Calculated properties

atomic I adsorbed on Si-terminated Mo3Si(110) precovered with 8.9 Cl per nm², 1.35 nm² cell by rev-vdW-DF2 (remark: the layer rearranges into a higher form than its reference, and a lower one may exist) → shortest bond from adsorbate I to surface Si 2.52 Å, shortest bond from adsorbate I to surface Mo 2.92 Å
adsorbate-free TiN(100), ordered monolayer of the thiol C7H8S (R-SH → RS* + ½ H2, R = benzyl), molecules packed at 3.74 per nm², 1 to a cell by optB88-vdW on rev-vdW-DF2 geometries (remark: not checked against measurements) → reaction energy per molecule (from the uncoated surface and the gas, negative if favourable) -1.80 eV
the reaction AlCpI2* → AlCpI* + I* on Al/Cu-terminated η2-CuAl(001) (axes b < c < a) by optB88-vdW//rev-vdW-DF2 (remark: this method puts whole depositions too far uphill; an adsorbate's ring lies on the surface, and has nearly left its metal; an adsorbate has partly split) → reaction energy (each species adsorbed separately) 0.42 eV
indium phosphide, point defect Ir(In), ground-state structure at each charge state q by HSE06 hybrid DFT (remark: the spin is unsure) → relaxation volume (charge 0) -16.4 Å³, slope of the formation energy with tensile biaxial strain in the (001) plane (charge 0, minimum over orientations) -3 meV/%, slope of the formation energy with tensile biaxial strain in the (001) plane (charge 0, maximum over orientations) 100 meV/%, slope of the formation energy with tensile strain under uniaxial stress along [110] (charge 0, minimum over orientations) -1 meV/%, slope of the formation energy with tensile strain under uniaxial stress along [110] (charge 0, maximum over orientations) 50 meV/%
hydroxylated w-ZnO(10-10), 3.0 OH_t + 3.0 OH_b + 3.0 H2O per nm², Si atom (in Cl5Si2; bonded to 2 Cl and Si, and to O of the surface) of the adsorbed product of the step O-H* + Si2Cl6 → O-Si(SiCl3)Cl2* + HCl (SiCl3 = trichlorosilyl), θ = 0.75 nm⁻² by PBEsol ΔSCF on r2SCAN+rVV10 geometries (remark: its lab check passed, but had no case like this; the product may have lower forms) → core-level Si 2p3/2 binding energy (from the vacuum level of the adsorbate-free surface, calibrated to one measured line) 106.83 eV
Si0.5Ge0.5(100)-(2×1) with one H per dimer atom plus 3.3 additional O per nm², recoil ejection of SiO from the surface, outward-normal kick to the whole SiO group incl. shared ligands, 3 Si-Ge and 1 O-Si bonds to the surface, Si 3.54 Å below the highest atom, 1.22 nm² cell, 0 K by r2SCAN meta-GGA → mean length of its Si-Ge bonds to the surface (before the kick) 2.37 Å, length of its O-Si bond to the surface (before the kick) 1.62 Å, Si-O bond length within the group (before the kick) 1.64 Å, total Bader charge of the group (before the kick) -0.43 e
gas-phase dissociative ionization e⁻ + Nb(iPr)Cl4 → Nb(iPr)Cl3⁺ + Cl + 2 e⁻ by r2SCAN-D4//ωB97X-D3(BJ) (remark: not checked against measurements) → thermochemical threshold energy at 0 K 10.28 eV
MgSe2Zn (space group P-4m2), point defect Pd(i), alloy with ordered site occupancies by r2SCAN+rVV10 → Bader charge of the Pd atom (defect charge +1) 0.02 e, Bader charge of the Pd atom (defect charge 0) -0.44 e
hydroxyl-covered MgO(111) bearing 13.1 bridge-bonded OH per nm², Si atom (bonded to 2 H and 2 Cl, and to O of the surface) of intact adsorbed SiH2Cl2, θ = 1.09 nm⁻² by r2SCAN on r2SCAN+rVV10 geometries (remark: at best metastable, as a reacted form is lower; a bond of the surface opens) → Bader charge of Si (ground state) 2.79 e, Bader charge of Si (with the core hole, counting its charge) 2.17 e, adsorbate's gain of Bader electrons with the core hole (which overstates the charge transfer) 0.26
O interstitial near the Al2O3/4H-SiC(0001) interface, 0.4 Å into the amorphous Al2O3 from interface 2, the C face, (000-1), of 4H-SiC against Al2O3, bonded to 3 Si at charge +2, bonded to 2 Al + 1 C at charge -2 by HSE06 hybrid DFT (remark: one site in one model; the defect moves or rebonds away from this site; its depth differs with its charge) → net spin moment (charge state +2) 0.00 μB, length of the O atom's shortest bond, to Si (charge state +2) 1.763 Å, intrinsic atomic orbital (IAO) charge of the O atom (charge state +2) -0.79 e
alpha-quartz silica (space group P3221), nearest-neighbor Mg(Si)–Sn(Si) pair, charge -1, spin 1/2, about C1 symmetry, nucleus: Si with 4 O at 1.61 to 1.62 Å, 5.42 Å from the atom with the most spin by DD-PBE0 on HSE06 geometries (remark: HSE06, which gave the structure, may spread the hole too far; the isotropic part lacks core polarization) → isotropic ²⁹Si hyperfine coupling a 0.56 MHz, axial ²⁹Si hyperfine coupling b (A∥ = a + 2b) -0.17 MHz
reaction HBr* → Br* + H* on Al-terminated Al3Ti(110) precovered with 8.6 Br per nm², in-plane cell area 1.4 nm² by harmonic transition-state theory on RPBE//rev-vdW-DF2 (remark: the layer has a lower arrangement that the search missed; the surface itself rearranges; counts from the reactant's rearranged layer; may include a further rebuilding of the surface) → log10 of the reaction probability per collision from the gas (300 °C, if the layer doesn't block it) -16.7
amorphous Ga-Zn oxide (Ga:Zn = 1:5), O atom (bonded to 1 Ga and 3 Zn; 3.03 Å from the defect) at an O vacancy (charge +2; the missing O was bonded to 1 Ga and 2 Zn; nearest metals Zn at 2.0 Å, Zn at 2.7 Å, Ga at 2.7 Å, Zn at 2.8 Å and Zn at 3.0 Å) by r2SCAN meta-GGA (remark: such values missed their lab check; a learned potential made the glass; includes a lasting rearrangement of the glass) → quadrupole coupling C_Q of ¹⁷O 2.85 MHz, field-gradient asymmetry η 0.44
Fe_2/ML-MoTe2 (ML = monolayer), without surface reaction by GGA-PBEsol (remark: the same calculation in r2SCAN+rVV10 missed its lab check; an atom lies within the surface; rests on an intact structure that is metastable against reacting with the surface) → energy of the heaped or upright form less the flat-lying form -1.24 eV
MgSe4Zn3 (space group P-43m), point defect Ta(i), alloy with ordered site occupancies by r2SCAN meta-GGA (remark: the spin is unsure; a lower state may be missing) → unpaired electrons (charge +5) 0.0, unpaired electrons (charge +4) 1, unpaired electrons (charge +3) 2, unpaired electrons (charge +2) 3, unpaired electrons (charge +1) 2, unpaired electrons (charge -1) 0.0
P42/nmc tetragonal Hf0.75Zr0.25O2 containing 6.25% silicon on the metal sites, zero stress, one Hf23Zr7Si2O64 special quasirandom structure (SQS) by r2SCAN+rVV10 (remark: this method missed its lab check; the tetragonal cell is distorted, and is tetragonal only on average) → energy relative to the polar Pca21 phase -20.4 meV per formula unit
gas-phase dissociative ionization e⁻ + NbCl4(NEtMe) → NbCl3(NEtMe) + Cl⁺ + 2 e⁻ by r2SCAN-D4//ωB97X-D3(BJ) (remark: not checked against measurements) → thermochemical threshold energy at 0 K 16.26 eV
bare GaSb(110) surface, reaction PH2C(CH3)3(g) → PHC(CH3)3* + H* (dissociative adsorption; PHC(CH3)3 goes to the Ga atom and H to the Sb atom) at two bonded surface atoms (bare Ga and bare Sb), A = 1.58 nm² per surface cell by ωB97M-V//r2SCAN+rVV10 (remark: not checked against measurements) → adsorption energy before reaction (negative if bound) -1.21 eV, reaction energy (from the separated reactants to the product) -0.33 eV
gas-phase protolysis Ni(Me-amd)2 + HI → Ni(Me-amd)I + HMe-amd, HMe-amd: N,N'-dimethylacetamidine, Me-amd: N,N'-dimethylacetamidinate by PBE0-D3(BJ)//ωB97X-D3(BJ) (remark: the same calculation in ωB97M-V missed its lab check on activation energies; spin-contaminated) → transition-state enthalpy at 298 K (relative to the separated reactants, singlet path, step 2 of 2) -95.6 kJ/mol
InSb (F-43m) with Te on 3.12% of the Sb sites (4.5×10²⁰ cm⁻³), periodic array of neutral dopants, at the undoped r2SCAN+rVV10 lattice, no spin-orbit coupling by TASK on r2SCAN geometries (remark: the same calculation in HSE06 missed its lab check; the sampled k-points may miss some valleys) → rise of the absorption edge (undoped host with as many electrons in jellium) 1.076 eV, optical effective mass (undoped host with as many electrons in jellium) 0.191 m_e, unscreened plasma energy (undoped host with as many electrons in jellium) 1.80 eV
hydroxylated m-HfO2(-111) (terminal OH: 2.3 per nm², bridging OH: 2.3 per nm²), ordered monolayer of the silanetriol C10H7F17O3Si (O-H* + R-Si(OH)3 → O-Si(OH)2R* + H2O, R = 1H,1H,2H,2H-perfluorodecyl), molecules packed at 2.29 per nm², 1 to a cell by rev-vdW-DF2 (remark: this kind of calculation missed its lab check; such changes were mostly too negative; the silanes aren't cross-linked; protons moved, so the layer isn't quite the equation's product; includes a rearrangement of the surface) → change in work function on coating (the step in the vacuum level, with no band bending) -0.27 eV
pristine AlN (10-10) facet, C atom (bonded to 3 H and C) of adsorbed Pt(MeCp)Me3 (with a ligand detached from its metal), θ = 1.08 nm⁻² by r2SCAN ΔSCF on r2SCAN+rVV10 geometries (remark: not checked against measurements; partly dissociated, with a bond stretched by over 18%) → core-level C 1s binding-energy shift (relative to C bonded to 3 H and C in gaseous Pt(MeCp)Me3) -0.69 eV, initial-state part of the C 1s shift (relative to C bonded to 3 H and C in gaseous Pt(MeCp)Me3) 0.49 eV, final-state (screening) part of the C 1s shift (relative to C bonded to 3 H and C in gaseous Pt(MeCp)Me3) -1.18 eV
amorphous In-Ga-Zn-O (In:Ga:Zn = 2:1:2), O atom (bonded to 1 In, 1 Ga and 2 Zn; 3.70 Å from the defect) at an O vacancy with one H 2.9 Å away (charge -1; as H on metal; the missing O was bonded to 2 Ga and 1 Zn; the metals nearest to the vacant site are In at 2.1 Å, In at 2.1 Å, Zn at 2.2 Å, Zn at 3.3 Å and Ga at 3.4 Å) by r2SCAN meta-GGA (remark: such values missed their lab check; a learned potential made the glass; it may ionize in a larger cell; metals trap two of the electrons, and in HSE06 such forms are almost never as stable as charge +1; includes a lasting rearrangement of the glass) → quadrupole coupling C_Q of ¹⁷O -2.14 MHz, field-gradient asymmetry η 0.34
Si(110), with one H on each top Si atom, then modified (added HF: 3.2 per nm²), recoil ejection of SiF3 from the surface, kick along the outward normal to the group SiF3 as a whole, which has 1 Si-Si bond to the surface and whose Si lies 0.97 Å below the highest atom, 1.25 nm² cell at 0 K by r2SCAN molecular dynamics (remark: not checked against measurements) → outward kinetic energy left to the SiF3 once it has escaped (estimated after a recoil of 5.712 eV) 0.54 eV, outward kinetic energy left to the SiF3 once it has escaped (estimated after a recoil of 6.049 eV) 1.15 eV
reaction 5/2 Zr(N(CH3)2)4(g) + 2 AlCl3(g) → ZrAl2(s) + 3/2 ZrCl4(g) + 10 CH3NCH2(g) + 5 H2(g) by rev-vdW-DF2 (remark: this method missed its lab check, putting depositions too far uphill) → electronic reaction energy 12.51 eV, reaction free energy with each gas at 1 bar (200 °C) 2.96 eV, reaction free energy with each gas at 1 bar (300 °C) 1.30 eV, reaction free energy with each gas at 1 bar (400 °C) -0.36 eV
N on O's site near the interface of amorphous SiO2 on amorphous InGaZnO4, 6.3 Å into the amorphous InGaZnO4 from interface 2 by HISS (remark: one site in one model; includes a wider rearrangement of the stack; an unsure charge correction; its depth differs with its charge; the same calculation in HSE06 missed its lab check) → transition level above valence band of amorphous InGaZnO4 (+5/+3) 2.35 eV
wet-etch step in which aqueous OH⁻ breaks the Si-N bond of the SiCN cluster model SiF3-N(CH3)2, 3 added explicit waters, c(etchant) = 1 mol/L, along the associative path by r2SCAN-D4/SMD//B3LYP-D4 (remark: this method missed its lab check; the change with temperature is unreliable; ωB97M-V's Si-N barriers are far below those from measured etch rates) → log10 of the Eyring rate per bond in s⁻¹ (80 °C, 1 mol/L of etchant) 5.3
β-silicon nitride, point defect Rh(i), charge 0, spin 1/2, about C1 symmetry, nucleus: N with 3 Si at 1.75 Å and 1 Rh at 2.38 Å, 2.38 Å from the atom with the most spin by r2SCAN on HSE06 geometries (remark: in a test radical the isotropic part was over 25% off the all-electron value) → isotropic ¹⁴N hyperfine coupling a 6.41 MHz, axial ¹⁴N hyperfine coupling b (A∥ = a + 2b) 1.73 MHz
Ir (space group Fm-3m), randomly placed Zn atoms on Ir sites, 5.8 per 100 lattice sites, atoms at rest, averaged over directions by r2SCAN + Kubo-Greenwood on PBEsol geometries → residual resistivity 23.6 μΩ cm, residual resistivity per defect concentration 4.1 μΩ cm per % of sites
gaseous [InH3]2, name: indium trihydride dimer by G0W0@ωB97X-D3(BJ)//ωB97X-D3(BJ) (remark: not checked against measurements) → binding energy of occupied level 8 (counted from the highest, with levels of like energy grouped) 24.9 eV
amorphous In-Ga-Zn-O (In:Ga:Zn = 2:1:3), O atom (neighbours Zn at 1.98 Å (which has 4 O), In at 2.05 Å (4 O), In at 2.22 Å (6 O); 2.28 Å from the defect) at an O vacancy (charge +2; the missing O was bonded to 3 In and 1 Zn; nearest metals Zn at 2.1 Å, In at 2.2 Å, In at 2.4 Å, In at 2.6 Å and In at 3.5 Å) by r2SCAN with half a core hole (remark: such values missed their lab check; a learned potential made the glass; includes a lasting rearrangement of the glass) → shift of the onset of the O K-edge absorption (relative to the same atom without the defect) -0.11 eV, shift of the centroid of the O K-edge absorption (relative to the same atom without the defect) -0.30 eV
gallium arsenide, nearest-neighbor Sn(Ga)–V(As) pair, charge 0, atom: Sn with 3 As at 2.68 to 2.72 Å, part of the defect by r2SCAN meta-GGA (remark: the vacancy's electrons may be shared out unevenly) → Bader charge of Sn (ground state) 0.53 e